| Compound | Space group | System | Method | Remark | Result |
|---|---|---|---|---|---|
| Si$_{2}$Ta | - | (0001) surface slab, approximately 9 Å thick, with Sn on the outermost Si sites | optB86b-vdW | - | density of electronic states g(E) within roughly 0.2 eV on either side of the Fermi level 0.671 states/eV per atom |
| B$_{2}$FeNi(010) surface | Pmn2$_{1}$, No. 31 | film thickness 10.4 Å | PBEsol | doubtful | density of electronic states g(E) within roughly 0.2 eV on either side of the Fermi level 0.783 states/eV per atom |
| ordered Hf$_{0.8}$Ti$_{0.2}$N(110) surface | I4/mmm, No. 139 | film thickness 6.7 Å | PBEsol | - | density of electronic states g(E) within roughly 0.2 eV on either side of the Fermi level 0.363 states/eV per atom |
| GdPt$_{3}$ | Pm-3m, No. 221 | - | rev-vdW-DF2+U | - | density of electronic states g(E) within roughly 0.2 eV on either side of the Fermi level 0.662 states/eV per atom; Fermi-surface average of v$_{F}$ 4.171 10⁵ m/s; spin polarization near E$_{F}$ -2.24 %; maximum spin magnetic moment on a single atom 6.878 μB |
| Co$_{2}$Fe$_{3}$(0001) surface | R-3m, No. 166 | film thickness 4.1 Å | PBE | doubtful | density of electronic states g(E) within roughly 0.2 eV on either side of the Fermi level 0.711 states/eV per atom; spin polarization near E$_{F}$ -53.93 % |
| TaW(100) surface | Cmmm, No. 65 | film thickness 8.0 Å | PW91 | - | density of electronic states g(E) within roughly 0.2 eV on either side of the Fermi level 1.043 states/eV per atom |
| Hf$_{2}$MoPb$_{2}$Zr(001) surface | Immm, No. 71 | film thickness 22.7 Å | LDA | - | density of electronic states g(E) within roughly 0.2 eV on either side of the Fermi level 0.542 states/eV per atom |
| TaSTe | R3m | sheet, 1 layer | LDA | - | density of electronic states g(E) within roughly 0.2 eV on either side of the Fermi level 0.777 states/eV per atom |
| Ca$_{2}$Cu(010) surface | Pnma, No. 62 | film thickness 8.3 Å | r2SCAN | - | density of electronic states g(E) within roughly 0.2 eV on either side of the Fermi level 0.722 states/eV per atom |
| Bi$_{2}$Ca(001) surface | Cmcm, No. 63 | film thickness 4.5 Å | r2SCAN+rVV10 | doubtful | density of electronic states g(E) within roughly 0.2 eV on either side of the Fermi level 0.850 states/eV per atom |
| gupeiite (Fe$_{3}$Si) | - | (110) surface plane, film thickness 4.0 Å | PBE | - | density of electronic states g(E) within roughly 0.2 eV on either side of the Fermi level 1.066 states/eV per atom; maximum spin magnetic moment on a single atom 2.732 μB |
| rock salt CNb(001) surface | Fm-3m, No. 225 | film thickness 8.9 Å | PBE | - | density of electronic states g(E) within roughly 0.2 eV on either side of the Fermi level 0.388 states/eV per atom |